Q: What does PBEsol give for orthorhombic Al2NiTb in Cmcm (remark: 4f moments left out)?
A: The net magnetization is 0.00 μB per atom.
Measurements on it find a saturation moment per atom of 1.75 μB (MgCuAl2 type, polycrystal, 2 K, in 90 kOe field, magnetization).

Q: What does r2SCAN give for TaMo8Fe in P4mm (remark: the magnetic order is undecided)?
A: The net magnetization is 0.23 μB per atom.

Q: What does r2SCAN give for Zn3As2 in P-1?
A: The net magnetization is 0.00 μB per atom.

Q: What does r2SCAN give for trigonal Ge3MoZr4 in P-31m?
A: The net magnetization is 0.00 μB per atom.

Task: estimate the r²SCAN+U result for trigonal FMoO5V in P31m.
Answer: net magnetization 0.00 μB per atom

Q: What does r2SCAN give for tetragonal Fe5MnSi2 in P4/mmm?
A: The net magnetization is 0.00 μB per atom.

Q: What does r2SCAN give for cubic Ta3Ti in Pm-3n?
A: The net magnetization is 0.00 μB per atom.

Q: What does r²SCANh give for CdGe7P2 in I-4m2?
A: The net magnetization is 0.00 μB per atom.

Task: estimate the r2SCAN result for cubic BaCu2LaO6 in Fm-3m.
Answer: net magnetization 0.00 μB per atom

Q: What does r²SCAN+rVV10 give for triclinic CH2O2F2·HF in P-1?
A: The net magnetization is 0.00 μB per atom.

Task: estimate the r2SCAN result for rhombohedral Al3ClCu12MgS15 in R3m.
Answer: net magnetization 0.00 μB per atom

Q: What does r2SCAN give for orthorhombic N8Si4VW in Pmma?
A: The net magnetization is 0.00 μB per atom.

Task: estimate the r2SCAN result for hexagonal C2MoSi in P6_3mc.
Answer: net magnetization 0.00 μB per atom

Q: What does r2SCAN give for orthorhombic CsHgSbTe3 in Pmn2_1?
A: The net magnetization is 0.00 μB per atom.

Q: What does vdW-DF3-opt2 give for trigonal C2Cl2NNb4 in P-3m1?
A: The net magnetization is 0.00 μB per atom.

Q: What does r2SCAN give for orthorhombic FeGdMnO5 in Pbam?
A: The net magnetization is 0.62 μB per atom.

Task: estimate the r2SCAN result for trigonal Ge3O8Pb in P-3m1.
Answer: net magnetization 0.00 μB per atom

Q: What does r²SCAN+rVV10 give for tetragonal BaKO6WY in P4_2/mmc?
A: The net magnetization is 0.00 μB per atom.

Q: What does r2SCAN give for tetragonal CuIn8Mo2 in P4/mmm?
A: The net magnetization is 0.00 μB per atom.

Task: estimate the r²SCAN+rVV10 result for triclinic GeK10O16P4 in P1.
Answer: net magnetization 0.00 μB per atom

Q: What does HSEsol give for rhombohedral bismuth scandium oxide in R3c?
A: The net magnetization is 0.00 μB per atom.

Q: What does r2SCAN give for tetragonal Ir2NiO6 in P4_2/mnm (remark: the magnetic order is undecided)?
A: The net magnetization is 0.19 μB per atom.

Q: What does r²SCAN+U give for monoclinic BaCu2O4 in C2/m?
A: The net magnetization is 0.00 μB per atom.

Q: What does r²SCAN+rVV10 give for tetragonal Ag2GeMgTe4 in I-42m?
A: The net magnetization is 0.00 μB per atom.